crystal & case & functional & remark & bond dissociation energy D_0 [eV] \\
\hline
cleavage of the GeBr2–Br bond in gas-phase GeBr3 & - & ωB97M-V//ωB97X-D3(BJ) & not checked against measurements & 1.38 \\
gas-phase dissociation ZnMe(OEt) → Zn(OEt) + CH3 & - & PBE0-D3(BJ)//ωB97X-D3(BJ) & not checked against measurements & 3.12 \\
the gas-phase dissociation WBr5 → WBr4 + Br & - & B2GP-PLYP-D3(BJ)//ωB97X-D3(BJ) & not checked against measurements & 2.27 \\
reaction InCl2(OH2)(g) → InCl2(g) + H2O(g) & - & PBE0-D3(BJ)//ωB97X-D3(BJ) & not checked against measurements & 0.59 \\
gas-phase dissociation Mo(C4H6)(CO)3 → Mo(CO)3 + 1,3-C4H6 & ligand: butadiene & B2GP-PLYP-D3(BJ)//ωB97X-D3(BJ) & not checked against measurements & 2.46 \\
the gas-phase dissociation Fe(CO)4(OH2) → Fe(CO)3(OH2) + CO & - & r2SCAN-D4//ωB97X-D3(BJ) & not checked against measurements; the double hybrid and the other functionals disagree & 1.32 \\
cleavage of the TiF–Cl bond in gas-phase TiFCl & - & B2GP-PLYP-D3(BJ)//ωB97X-D3(BJ) & not checked against measurements & 5.00 \\
gas-phase dissociation MoCl2(NMe2) → MoCl(NMe2) + Cl & - & B2GP-PLYP-D3(BJ)//ωB97X-D3(BJ) & not checked against measurements & 4.36 \\
gas-phase dissociation GeHMeCl2 → GeHMeCl + Cl & - & PBE0-D3(BJ)//ωB97X-D3(BJ) & not checked against measurements & 4.14 \\
reaction ZrCl3(OSiH3)(g) → ZrCl3(g) + SiH3O(g) & - & r2SCAN-D4//ωB97X-D3(BJ) & not checked against measurements & 5.54 \\
the gas-phase dissociation LaCp3 → LaCp2 + Cp & - & PBE0-D3(BJ)//ωB97X-D3(BJ) & not checked against measurements & 4.09 \\
reaction Rh(SiH3)(CO)(g) → Rh(SiH3)(g) + CO(g) & - & ωB97M-V//ωB97X-D3(BJ) & not checked against measurements & 1.93 \\
the gas-phase dissociation SiEt → Si + C2H5 & - & r2SCAN-D4//ωB97X-D3(BJ) & not checked against measurements & 2.62 \\
gas-phase dissociation TeMe(SMe) → Te(SMe) + CH3 & - & r2SCAN-D4//ωB97X-D3(BJ) & not checked against measurements & 1.89 \\
gas-phase dissociation Ir(iPr-amd)(CO) → Ir(CO) + iPr-amd & iPr-amd: N,N'-diisopropylacetamidinato & PBE0-D3(BJ)//ωB97X-D3(BJ) & not checked against measurements & 3.65 \\
cleavage of the CH2C–H bond in gas-phase C2H3 & parent molecule: vinyl radical & B2GP-PLYP-D3(BJ)//ωB97X-D3(BJ) & not checked against measurements & 3.38 \\
gas-phase dissociation SiH(NHtBu) → Si(NHtBu) + H & - & PBE0-D3(BJ)//ωB97X-D3(BJ) & not checked against measurements & 3.05 \\
the gas-phase dissociation SiHEt2 → SiHEt + C2H5 & - & ωB97M-V//ωB97X-D3(BJ) & not checked against measurements & 2.44 \\
gas-phase dissociation GeH2(iPr) → GeH2 + iPr & - & B2GP-PLYP-D3(BJ)//ωB97X-D3(BJ) & not checked against measurements & 1.91 \\
gas-phase dissociation CH2FCF2 → CH2=CF2 + F & parent molecule: 1,1,2-trifluoroethyl radical & B2GP-PLYP-D3(BJ)//ωB97X-D3(BJ) & not checked against measurements & 1.95 \\
cleavage of the IrO–H bond in gas-phase Ir(O)H & - & CCSD(T)//ωB97X-D3(BJ) & not checked against measurements; some of this molecule's thresholds have a large triples correction; a ground state's spin is unsure & 3.13 \\
cleavage of the TaCl3–Cl bond in gas-phase TaCl4 & - & CCSD(T)//ωB97X-D3(BJ) & not checked against measurements; a ground state's spin is unsure & 4.26 \\
cleavage of the BF2(OH2)–F bond in gas-phase BF3(OH2) & - & r2SCAN-D4//ωB97X-D3(BJ) & not checked against measurements & 7.19 \\
gas-phase dissociation MeC≡CMe → CH3CC + CH3 & parent molecule: 2-butyne & B2GP-PLYP-D3(BJ)//ωB97X-D3(BJ) & not checked against measurements & 5.44 \\
gas-phase dissociation n-C3F7I → CF3CFCF2I + F & parent molecule: heptafluoro-1-iodopropane & B2GP-PLYP-D3(BJ)//ωB97X-D3(BJ) & not checked against measurements & 4.79 \\
gas-phase dissociation GaMe(SMe) → GaMe + SMe & - & PBE0-D3(BJ)//ωB97X-D3(BJ) & not checked against measurements & 1.89 \\
cleavage of the WOCl2–Cl bond in gas-phase WOCl3 & - & CCSD(T)//ωB97X-D3(BJ) & not checked against measurements; some of this molecule's thresholds have a large triples correction; a ground state's spin is unsure & 3.72 \\
gas-phase dissociation SnCl2(OiPr) → SnCl(OiPr) + Cl & - & B2GP-PLYP-D3(BJ)//ωB97X-D3(BJ) & not checked against measurements & 1.70 \\
reaction RuCl3(NH2)(g) → RuCl3(g) + NH2(g) & - & CCSD(T)//ωB97X-D3(BJ) & not checked against measurements; some of this molecule's thresholds have a large triples correction & 2.54 \\
gas-phase dissociation TeHEt → TeEt + H & - & CCSD(T)//ωB97X-D3(BJ) & not checked against measurements & 2.71 \\
gas-phase dissociation Al(acac) → Al + acac & acac: acetylacetonato & ωB97M-V//ωB97X-D3(BJ) & not checked against measurements & 5.21 \\
the gas-phase dissociation GaHBr → GaH + Br & - & PBE0-D3(BJ)//ωB97X-D3(BJ) & not checked against measurements & 2.48 \\